First-principles data

Crystal	Case	Functional	new silicon–fluorine bond length in the product [angstrom]
silicon (100)-(2×1) with a single fluorine on each dimer atom	etch step F(g) → F (on its neighbour Si), with the surface's Si-Si parted (the first reaction of F• near the Si-Si back bond of (*Si)2(*SiF)SiF), 1.18 nm^2 surface supercell	r2SCAN+rVV10	1.64
α-cristobalite SiO2(101) with 2.4 OSiMe3 and 2.4 OH per nm²	etch step (*O)Si(CH3)3 + HF(g) + HF(g) → (*O)SiF(CH3)2 + CH4(g) + HF(g) (HF replacing CH3, with a second HF as the proton's relay), 1.63 nm² cell	r2SCAN+rVV10	1.62